Calculated properties

Within mBEEF, AgCrTiS₄ (silver chromium titanium sulfide) in I2₁2₁2₁ is found to have a maximum spin magnetic moment on a single atom of 2.998 Bohr magnetons. A neutral missing Se atom (VSe) (site 3 of 8) in TiSn₂PtSe₈ (titanium tin platinum selenide) in P1 (24-atom cell) was studied in HSE, where its DOS near EF (about ±0.4 eV) equals 0.122 states/eV per atom. Within r²SCAN, a (112̄0)-oriented surface of LaZnSi (lanthanum zinc silicide) in P6̄m2 (10.4 Å film) is found to have an average nearest-neighbour interatomic distance of 2.645 Å, a film thickness (nucleus to nucleus) of 8.419 Å and a shortest interatomic distance of 2.377 Å. Within r²SCAN+rVV10, a (101̄1)-oriented surface of Fe-Ni compound Fe₄Ni in R3̄m (8.4 Å film) is found to have a surface energy σ of 2.71 J/m². A (110)-oriented surface of Pd-Ag-Zn compound Pd₅Ag₄Zn in P4/mmm (8.0 Å film) was studied in HSE12 (remark: doubtful), where its DOS near EF (about ±0.2 eV) equals 0.208 states/eV per atom. Within PET-OMat-S (machine-learned potential), Ga₂Al₂P₃Sb in Cm is found to have a volume per atom of 22.9 Å³/atom. A Pt dopant on a Si site (PtSi) in Ba₃SiO₅ in I4/mcm (1 in 4) was studied in DD-RSH-CAM (remark: doubtful), where its theoretical max. energy gap near EF equals 3.290 eV. Within HSE, Cs₂YbBr₄ (cesium ytterbium bromide) in I4/mmm is found to have a hole conductivity effective mass (directional harmonic mean) of 2.391 m_0. La₄PSe₃ in I4/mmm was studied in HSE, where its DOS near EF (about ±0.4 eV) equals 0.386 states/eV per atom, its modulus of rigidity (Hill average) equals 41.67 GPa, its Hill-averaged Young's modulus equals 105.6 GPa, its elastic stiffness constant C11 equals 186.3 GPa, its elastic stiffness constant C12 equals 22.54 GPa and its elastic stiffness constant C13 equals 20.65 GPa. VNbO₄ (vanadium niobium oxide) in Cmm2 was studied in HISS, where its net magnetization equals 0.33 μ_B/atom. Within vdW-DF-C09, a (001)-oriented surface of Sc₃AlN₄ (scandium aluminum nitride) in Pmmn (12.3 Å film) is found to have an ionization energy of 3.01 eV. Within optPBE-vdW, the (001) surface of W3GaAl3Ge2 in C2 (6.7 Å film) (remark: doubtful: it includes the strain energy of another functional's geometry) is found to have a surface energy σ of 2.01 J/m². A Si dopant on a P site (SiP) (next to 2 Al and 2 B) in Al₃BP₃As in Pmm2 (1 in 12) was studied in evGW@r²SCAN, where its theoretical max. energy gap near EF equals 0.547 eV and its theoretical gap between the highest occupied and lowest unoccupied levels equals 0.547 eV. Ga substituting for Ge in Fe3Ge in Fm-3m (1 in 8) was studied in DFT-LDA, where its DOS near EF (about ±0.4 eV) equals 0.985 states/eV per atom, its spin polarization P close to the Fermi level equals -9.52 %, its net spin magnetic moment per cell equals 42.65 Bohr magnetons and its maximum spin magnetic moment on a single atom equals 2.455 Bohr magnetons. Within HSE, RbCeSe₂ (rubidium cerium selenide) in R3̄m is found to have a maximum spin magnetic moment on a single atom of 0.986 Bohr magnetons. Within rev-vdW-DF2, a S dopant on a Se site (SSe) (site 2 of 4) in Mo₃TiSe₄Te₄ in P3m1 (1 in 12) is found to have a theoretical gap between the highest occupied and lowest unoccupied levels of 0.000 eV. Within PET-OMat-S (machine-learned potential), Rb₄CdP₂ (rubidium cadmium phosphide) in R3̄m is found to have an E_f of -0.33 eV per atom. Within r²SCAN, HfTiB4 in I-4m2 is found to have a volume per atom of 9.2 Å³/atom. Within HSE, a neutral missing O atom (VO) in Ca₂LaFeO₆ (calcium lanthanum iron oxide) in R3̄ (40-atom cell) (remark: not the ground state; doubtful) is found to have a theoretical max. energy gap near EF of 1.224 eV. A Te dopant on a S site (TeS) (site 3 of 3) in RbTlS₅ (rubidium thallium sulfide) in Cm (1 in 20) was studied in r²SCAN, where its substitutional energy equals 0.20 eV. Within HSE, the Pd-Au-Cu compound Pd₅AuCu₄ in Amm2 (remark: doubtful: the cell and its end members may not have kept one structure) is found to have an excess enthalpy over a mechanical mixture of I4/mmm Au₃Cu₂ and I4/mmm Pd₃Cu₂ of -37.68 meV atom⁻¹. Within HSE, a (100)-oriented surface of YRh₃P (yttrium rhodium phosphide) in I4mm (7.9 Å film) (remark: doubtful: it includes the strain energy of another functional's geometry) is found to have a surface energy σ of 1.75 J/m². Na₃LaCl₆ (sodium lanthanum chloride) in R3̄ was studied in r²SCAN, where its volume per atom equals 28.3 Å³/atom. trirutile VTa₂O₆ was studied in PBEsol+SOC (remark: not the ground state), where its net magnetization equals 0.33 μ_B/atom. A (111)-oriented surface of antifluorite K₂Po (19.1 Å film) was studied in r²SCAN+D4, where its ionization energy equals 3.65 eV. A neutral H vacancy in a sheet of LiH2N (48-atom cell) was studied in TM, where its EA equals 3.37 eV. A (001)-oriented surface of LiO₂ (lithium oxide) in Pa3̄ (7.2 Å film) was studied in rev-vdW-DF2, where its DOS near EF (about ±0.2 eV) equals 0.979 states/eV per atom. A neutral P interstitial in Ga6Al2P5As3 in Pm (32-atom cell, from the pure elements) was studied in TM (remark: doubtful: it includes the strain energy of another functional's geometry), where its energy of formation equals 2.59 eV. HfTi₂V₂N₅ (hafnium titanium vanadium nitride) in I4/mmm was studied in HSE (remark: doubtful: it includes the strain energy of another functional's geometry), where its E_f equals -1.46 eV per atom. Within r²SCAN, a Ni dopant on a Co site (NiCo) (next to 2 Ge and 2 P) in Co₄Ca₂Ge₃P in P4mm (25% Ni) is found to have a DOS near EF (about ±0.4 eV) of 0.444 states/eV per atom, a spin polarization P close to the Fermi level of 4.07 %, a net spin magnetic moment per cell of 1.445 Bohr magnetons and a maximum spin magnetic moment on a single atom of 1.171 Bohr magnetons. An Ag dopant on a Zn site (AgZn) in Sc-Ir-Pd-Zn compound Sc₄Ir₂PdZn in R3̄m (1 in 4) was studied in r²SCAN, where its DOS near EF (about ±0.4 eV) equals 0.505 states/eV per atom. the Co-Pd-Pt-Ni compound Co₂PdPtNi₈ in C2/m was studied in HSE, where its theoretical band-gap energy equals 0.00 eV.